Simulation summary

(10$\bar{1}$0) AlCo$_3$Sc$_2$ surface (P6$_3$/mmc, no. 194), 4.3 Å slab
functional: PBEsol+DMFT
largest paramagnetic-state d-shell local moment at long times: 0.907 Bohr magnetons
largest instantaneous d-shell moment m$_{inst}$: 1.544 Bohr magnetons
effective mass enhancement: 1.997

CrNa$_3$H$_6$ (R$\bar{3}$, no. 148), substitutional Cd on the Cr site ($\mathrm{Cd_{Cr}}$), 1 out of 7
functional: PBEsol+DMFT
largest paramagnetic-state d-shell local moment at long times: 3.285 Bohr magnetons
largest instantaneous d-shell moment m$_{inst}$: 3.461 Bohr magnetons

YRhBi2 (P4/nmm)
functional: PBEsol+DMFT
largest paramagnetic-state d-shell local moment at long times: 0.164 Bohr magnetons
largest instantaneous d-shell moment m$_{inst}$: 1.178 Bohr magnetons
effective mass enhancement: 1.135

Heusler FeCo2Ge (Fm-3m), In substituting for Ge, 1 in 8
functional: PBEsol+DMFT
largest paramagnetic-state d-shell local moment at long times: 2.581 Bohr magnetons
largest instantaneous d-shell moment m$_{inst}$: 2.767 Bohr magnetons

Cu$_7$CaO$_{12}$ (Im$\bar{3}$, no. 204), neutral Cu monovacancy ($\mathrm{V_{Cu}}$) (6-fold site), supercell of 40 atoms
functional: PBEsol+DMFT
largest paramagnetic-state d-shell local moment at long times: 0.128 Bohr magnetons
largest instantaneous d-shell moment m$_{inst}$: 0.991 Bohr magnetons

NbBiMnO$_5$ (P1, no. 1), substitutional Sn on the Bi site ($\mathrm{Sn_{Bi}}$), 1 out of 4
functional: PBEsol+DMFT
largest paramagnetic-state d-shell local moment at long times: 4.830 Bohr magnetons
largest instantaneous d-shell moment m$_{inst}$: 4.847 Bohr magnetons

Al$_3$CoRh$_2$ (P4/mmm, no. 123), neutral Co monovacancy ($\mathrm{V_{Co}}$), supercell of 24 atoms
functional: PBEsol+DMFT
largest paramagnetic-state d-shell local moment at long times: 0.289 Bohr magnetons
largest instantaneous d-shell moment m$_{inst}$: 1.373 Bohr magnetons

Al$_4$CuTi (I4/mmm, no. 139), substitutional Zr on the Ti site ($\mathrm{Zr_{Ti}}$), 1 out of 4
functional: PBEsol+DMFT
largest paramagnetic-state d-shell local moment at long times: 0.416 Bohr magnetons
largest instantaneous d-shell moment m$_{inst}$: 1.707 Bohr magnetons

Ni$_2$Co$_4$WTi (Pmm2, no. 25)
functional: PBEsol+DMFT
largest paramagnetic-state d-shell local moment at long times: 0.290 Bohr magnetons
largest instantaneous d-shell moment m$_{inst}$: 1.603 Bohr magnetons
effective mass enhancement: 1.513

Ni$_5$AuSe$_8$ (F$\bar{4}$3m, no. 216), neutral Se monovacancy ($\mathrm{V_{Se}}$) (next to 1 Au and 3 Ni), supercell of 28 atoms
functional: PBEsol+DMFT
largest paramagnetic-state d-shell local moment at long times: 0.177 Bohr magnetons
largest instantaneous d-shell moment m$_{inst}$: 1.099 Bohr magnetons

NbTa$_4$C$_4$ (I4/m, no. 87)
functional: PBEsol+DMFT
largest paramagnetic-state d-shell local moment at long times: 0.134 Bohr magnetons
largest instantaneous d-shell moment m$_{inst}$: 1.680 Bohr magnetons
effective mass enhancement: 1.037

FeLa$_3$C$_3$ (Cmcm, no. 63)
functional: PBEsol+DMFT
largest paramagnetic-state d-shell local moment at long times: 0.468 Bohr magnetons
largest instantaneous d-shell moment m$_{inst}$: 1.754 Bohr magnetons
effective mass enhancement: 1.337

NiPtS$_4$ (P2/m, no. 10), freestanding sheet, 2L
functional: PBEsol+DMFT
largest paramagnetic-state d-shell local moment at long times: 0.042 Bohr magnetons
largest instantaneous d-shell moment m$_{inst}$: 1.112 Bohr magnetons

Ni2CuTeO6 (R3), Ni_{Te}× defect, supercell size: 40 atoms
functional: PBEsol+DMFT
largest paramagnetic-state d-shell local moment at long times: 1.842 Bohr magnetons
largest instantaneous d-shell moment m$_{inst}$: 1.899 Bohr magnetons

IrFe$_5$ (Cmmm, no. 65)
functional: PBEsol+DMFT
largest paramagnetic-state d-shell local moment at long times: 2.235 Bohr magnetons
largest instantaneous d-shell moment m$_{inst}$: 2.591 Bohr magnetons

YFeF6 (Fm-3m), (110) surface, 8.7 Å film
functional: PBEsol+DMFT
largest paramagnetic-state d-shell local moment at long times: 4.838 Bohr magnetons
largest instantaneous d-shell moment m$_{inst}$: 4.853 Bohr magnetons